DFT results

| Crystal | Space group | System | Functional | Remark | Result |
|---|---|---|---|---|---|
| a-SiO2 | - | reaction Si-O + HBr → Si-Br + H-O of one molecule with one Si-O bond, one bond selected for low E_product, r = 1.62 Å, θ(Si–O–Si) = 143°, nearest neighbors of attacked Si: 4 O, of leaving O: 2 Si | r2SCAN+rVV10 | not checked against measurements; a learned potential made the glass | insertion energy of the intact molecule from the gas phase to a site beside the bond in the empty glass -0.34 eV |
| gaseous Ta(NtBu)(OH)3 | - | name: (tert-butylimido)trihydroxotantalum | binary-encounter-Bethe (BEB) theory on Hartree-Fock orbitals with an ωB97M-V threshold | not checked against measurements; Hartree-Fock's electronic state may differ from DFT's | total electron ionization cross section at 10 eV 0.305 Å²; total electron ionization cross section at 12 eV 0.902 Å²; total electron ionization cross section at 15 eV 2.32 Å²; total electron ionization cross section at 20 eV 6.70 Å²; total electron ionization cross section at 30 eV 13.6 Å²; total electron ionization cross section at 50 eV 19.7 Å² |
| non-polar orthorhombic (Pbcn) HfO2 with Nb on 6.25% of the cation sites and N on 3.12% of the anion sites | - | stress-free, one quasi-random Hf30Nb2O62N2 cell | PBEsol | not checked against measurements | energy relative to the polar o-phase (Pca2_1) 53.9 meV per formula unit |
| amorphous ZrF4 | - | reaction Zr(acac)* + F* + Hacac(g) → Zr(acac)2* + HF(g) at a top Zr atom (originally bonded to 6 F), 1.39 nm² supercell | RPBE//r2SCAN+rVV10 | not checked against measurements; a state may be metastable; crowded by its periodic images; one site of one small amorphous model | reaction energy of ligand uptake 1.06 eV |
| nitrogen interstitial in the subsurface region of Pt(111) | - | N adlayer at 4.2 at./nm² (2 at./cell), most weakly held atom buried at its energetically preferred site no more than 2.15 Å down, rest of the layer still on the surface | BEEF-vdW on rescaled rev-vdW-DF2 geometries | the same calculation in rev-vdW-DF2 missed its lab check on pure metals; reference state: metastable, as a structure with two adatoms bonded lies lower | energy difference ΔE with respect to N at the surface adsorption site 0.64 eV |
| the reaction SiHOC(CH3)(CHC(CH3)(O))* → acac* + SiH* on Ru/Si-terminated CsCl-type RuSi(110) | - | acac: acetylacetonate | rev-vdW-DF2 | this method missed its lab check; close to its periodic image, so may depend on the cell's size | activation barrier relative to the adsorbed reactant 0.87 eV |
| baddeleyite-type hafnium oxide | - | N in an interstitial position (N_i), in the q = +1 charge state | r2SCAN | - | Bader partial charge q on one hafnium atom lying 3.5 Å from the defect center 2.65 e; Bader partial charge q on one oxygen atom lying 3.9 Å from the defect center -1.35 e; Bader partial charge q on one oxygen atom lying 4.8 Å from the defect center -1.34 e |
| adsorbed O atom on CO-precovered Rh(111), CO precoverage 5.7 × 10¹⁴ cm⁻² | - | supercell area of 1.57 nm² | rev-vdW-DF2 | - | total net Bader charge summed over the adsorbate atoms -0.71 e; adsorption-induced work function change 0.02 eV; highest unscaled harmonic adsorbate frequency ω_max 484 cm-1 |
| amorphous phase of In-Ga-Zn-O with 1:1:4 cation stoichiometry | - | In atom (neighbours O at 2.13, 2.14, 2.18, 2.25, 2.30 and 2.64 Å; nearest metal Zn at 2.88 Å; 4.76 Å from the defect) at an O vacancy (charge +1; the missing O was bonded to 1 Ga and 2 Zn; nearest metals Zn at 1.8 Å, Ga at 1.9 Å, Zn at 2.3 Å, Zn at 3.5 Å and Zn at 3.6 Å) | HSE06 on r2SCAN geometries | not checked against measurements; a learned potential made the glass; this method's Ga and In couplings were 30 to 70% too small in two measured radicals; the isotropic part lacks core polarization; this form is never the stable one in HSE06 | a_iso(¹¹⁵In) 31.1 MHz; A_min(¹¹⁵In) (hyperfine principal value of smallest magnitude) 29.9 MHz; second-strongest principal hyperfine coupling to the indium-115 nucleus 30.1 MHz; principal hyperfine parameter Aii of ¹¹⁵In (largest in magnitude) 33.2 MHz |
| amorphous phase of In-Ga-Zn-O with 2:1:1 cation stoichiometry | - | Zn atom (neighbours O at 1.95, 2.00 and 2.01 Å; H at 1.65 Å; nearest metal Zn at 3.02 Å; 1.65 Å from the defect) at an O vacancy holding one H (charge -1; as H on metal; the missing O was bonded to 1 In, 1 Ga and 2 Zn; nearest metals In at 1.8 Å, Zn at 2.0 Å, Zn at 2.3 Å, Ga at 2.7 Å and Ga at 3.5 Å) | r2SCAN | such values missed their lab check; a learned potential made the glass; it may ionize in a larger cell; metals trap two of the electrons, and in HSE06 such forms are almost never as stable as charge +1 | ⁶⁷Zn NQCC (C_Q) 19.6 MHz; η (EFG) 0.67 |
| low-density amorphous InGaZnO4 (4.75 g/cm³) | - | In atom (with a share of the trapped electrons; neighbours O at 2.13, 2.20, 2.25 and 2.26 Å; nearest metal Zn at 2.61 Å; 2.6 Å from the defect) at interstitial H (charge -1; as a hydroxyl; nearest metals Zn at 2.3 Å, Ga at 2.3 Å, In at 2.6 Å, In at 2.8 Å and In at 2.8 Å) | r2SCAN | a learned potential made the glass; it may ionize in a larger cell; metals trap two of the electrons, and in HSE06 such forms are almost never as stable as charge +1; includes a lasting rearrangement of the glass | increase in s-electron count within the atomic sphere relative to the same atom without the defect 0.09 |
| bixbyite indium oxide | - | Mg in an interstitial position (Mg_i), q = +2, n_def = 1 × 10²⁰ cm⁻³, no scattering by free carriers | r2SCAN + T-matrix and Boltzmann transport | this method missed its lab check on dopants that give free carriers; the defect's scattering is probably a little low | 300 K lattice thermal conductivity with phonon MFPs boundary-limited to 20 nm 3.32 W/(m·K); 300 K lattice thermal conductivity with phonon MFPs boundary-limited to 100 nm 5.38 W/(m·K); 300 K lattice thermal conductivity with phonon MFPs boundary-limited to 1000 nm 9.11 W/(m·K) |
| CCHO adsorbed on Ru(0001) | - | - | RPBE//rev-vdW-DF2 | the same calculation in rev-vdW-DF2 missed its lab check | E_f [CH4(g)/H2O(g)/H2(g) reference] 3.33 eV |
| gaseous TeCl(NHMe) | - | name: chloro(methylamido)tellurium | ωB97M-V//ωB97X-D3(BJ) | - | ΔE_relax (cation, neutral geometry → cation geometry) -0.31 eV; energy change on structural relaxation of the anion after vertical electron attachment -1.23 eV |
| an O vacancy near the interface of HfO2/SiO2 on Si0.75Ge0.25(001) strained to Si | - | 2.6 Å into the amorphous SiO2 from interface 1, the upper (001) face of Si0.75Ge0.25 against SiO2, total charge 0, reaction: among the atoms of Si-Si + H2, a step that breaks H-H and forms Hf-O, Si-H and Si-H | HSE06 + transition-state theory with a kT/h prefactor | one path at one site in one model; a more direct path may be much lower; the reactants have a lower arrangement; not checked against measurements | decadic logarithm of the forward rate constant in 1/s, corrected for zero-point energy, at 125 °C -6.0; decadic logarithm of the forward rate constant in 1/s, corrected for zero-point energy, at 400 °C 2.0 |
| CH2CHCHC(ads) → CHCHCHC(ads) + H(ads) on Si-terminated Mo3Si(110) | - | - | rev-vdW-DF2 | - | d(C–H) at the transition state for the bond being cleaved 1.69 angstrom; magnitude of the imaginary frequency at the transition state in the rigid-slab approximation 825 cm-1; net charge on the adsorbate at the saddle point (Bader partitioning) -2.22 e; zero-point energy correction to the forward activation energy -0.14 eV |
| the gas-phase reaction [InMe2(SH)]2 → 2 InMe2(SH) | - | - | a collision-limit estimate on PBE0-D3(BJ) | not checked against measurements | log10 k∞ (s⁻¹), upper bound, 200 °C 4.8; log10 k∞ (s⁻¹), upper bound, 300 °C 7.5; log10 k∞ (s⁻¹), upper bound, 400 °C 9.4 |
| porous organosilicate glass (SiCOH) with two methyl groups to three Si (modelled as Si27C18O45H54) | - | one He atom, at one cell's bottleneck, centred 2.95 Å from the nearest atom of the undisturbed glass, closest contact He to H 2.96 Å | r2SCAN+rVV10 | not checked against measurements; the glass is a bond-switching model | activation energy for permeation, from the gas phase to the top of the easiest path through the glass -0.01 eV; energy barrier for diffusion along the easiest path through the glass (highest point minus lowest-energy site) 0.02 eV; change in the permeation barrier due to zero-point motion 0.01 eV |
| polar orthorhombic zirconia | - | Ce-on-Zr substitution (Ce_Zr) | r2SCAN | this charge state isn't settled | Q_Bader(Ce), q = -3 2.05 e |
| amorphous phase of In-Ga-Zn-O with 5:1:6 cation stoichiometry | - | O atom (bonded to 2 In and 2 Zn at 2.00 to 2.19 Å), defect-free, melt-quenched sample 2 | r2SCAN with semicore states | such values missed their lab check; a learned potential made the glass; the sign means little, as η is near 1 | C_Q(¹⁷O) 3.21 MHz |
| ordered Hf0.5Zr0.5O2 | Cmmm | N-on-O substitution (N_O), 4g site, 1 × Hf + 2 × Zr at avg. 2.10 Å | DD-RSH-CAM | this method missed its lab check | (-1/0) CTL above the VBM 2.76 eV; (-1/0) CTL below the CBM 3.69 eV |
| zinc oxide (ZnO) | P6_3mc | Be substituting for Zn at a prismatic stacking fault (PSF) on (11-20), R = 1/2[1-101], q = 0 | r2SCAN | not checked against measurements | segregation energy at the site closest to the fault plane (negative = bound) 0.063 eV; E_seg at the most stable site near the fault, negative for binding -0.094 eV |
| gallium phosphide (GaP) | - | O in an interstitial position (O_i) | DD-RSH-CAM | - | shortest O–P bond length, q = 0 1.57 angstrom; shortest O–Ga bond length, q = -2 2.03 angstrom |
| silicon (Si) | Fd-3m | ordered substitutional alloy with Sn occupying 1/8 of the Si sites, Si7Sn (P-43m), uncharged cell, pure shear stress on (111) along [11-2], other stresses zero | PBEsol | - | Cauchy shear stress at 21% shear strain 5.16 GPa; Cauchy shear stress at 24.5% shear strain 5.31 GPa; Cauchy shear stress at 26.4% shear strain 5.34 GPa; Cauchy shear stress at 28% shear strain 5.34 GPa; Cauchy shear stress at 29.8% shear strain 5.17 GPa; Cauchy shear stress at 31.5% shear strain 4.92 GPa |
| gaseous Hf(OH)3 | - | name: trihydroxohafnium | ωB97M-V without VV10//ωB97X-D3(BJ) | - | permanent electric dipole moment 0.03 D |
| isolated Se⁰–La⁰ atom pair | - | collision: head-on, energy: CM frame, electronic state: lowest found | scalar-relativistic r2SCAN | not checked against measurements | turning-point distance for a collision energy of 300 eV 0.932 angstrom; turning-point distance for a collision energy of 1000 eV 0.682 angstrom; turning-point distance for a collision energy of 3000 eV 0.4807 angstrom |
| sapphire (alumina) | - | Al vacancy (V_Al), charge -1, spin 1, about C1 symmetry, nucleus: Al with 6 O at 1.82 to 1.97 Å, 1.93 Å from the atom with the most spin | PBEsol on HSE06 geometries | - | ²⁷Al CQ 3.24 MHz; integrated spin magnetization in the atom's Voronoi volume -0.003 electrons |
| unsupported 6-cation-layer Hf0.5Zr0.5O2 (101) slab cleaved from the tetragonal P42/nmc phase | - | indexed on a 3.6 × 3.6 × 5.2 Å cell, Hf and Zr in alternate planes, bare, doped with 2 Gd for Hf and 1 O vacancy per 45 Å² cell, dopants in the middle layers | r2SCAN on r2SCAN+rVV10 geometries | not checked against measurements; the doped film is only metastable | energy to dissolve cubic bixbyite Gd2O3 in the host and precipitate monoclinic HfO2 -0.239 eV per Gd; doping-induced change in vacuum-level offset (absolute value) 0.47 eV |
| the transition state of the gas-phase abstraction Si(CH3)3(N(CH3)2) + H → Si(CH2)(CH3)2(N(CH3)2) + H2 | - | doublet path | ωB97X-D3(BJ) | - | bond-breaking C···H distance 1.37 angstrom; Mayer bond order (MBO) of the C–H bond being broken 0.45; incipient H–H bond length 0.94 angstrom; Mayer bond index of the incipient H–H bond 0.51 |
| shorted Al0.75Sc0.25N thin-film capacitor (wurtzite structure, (0001) orientation) with ZrB2(0001) electrodes terminated by zirconium | - | 8 cation layers, cation-ordered alloy with the minority species in zigzag chains, AlB2-structured ZrB2 strained into lattice match with the film, sharp-interface monodomain model | r2SCAN+rVV10 | not checked against measurements | min. principal electrode strain for lattice matching to the film (tensile > 0) 1.4 %; algebraically larger principal strain of the electrode made commensurate with the film (compression negative) 2.0 % |
| gallium nitride (GaN) | - | O in an interstitial position (O_i), charge -1, spin 1/2, about Cs symmetry, nucleus: N with 4 Ga at 1.83 to 2.27 Å and 1 O at 2.10 Å, with the most spin | PBEsol on HSE06 geometries | this charge is never the stable one | ¹⁴N isotropic hyperfine coupling constant 20.5 MHz; nitrogen-14 anisotropic hyperfine parameter (A∥ − a)/2 27.9 MHz; ¹⁴N nuclear quadrupole coupling constant 2.61 MHz; integrated spin magnetization in the atom's Voronoi volume 0.535 electrons |
| gaseous NO⁻ | - | triplet, anion of: nitric oxide | B2GP-PLYP-D3(BJ)//ωB97X-D3(BJ) | the singlet is spin-contaminated, so the true gap is probably about twice this | ΔE_elec(singlet − triplet) 0.39 eV |